First-principles data

formula, symmetry, theory, remark, energy of mixing from Na2CrO4 and Li2CrO4 in the Cmcm structure [meV/atom]
CrLiNaO4, "Cmcm, no. 63", DFT-PBEsol, doubtful: the cell and its end members may not have kept one structure, -0.393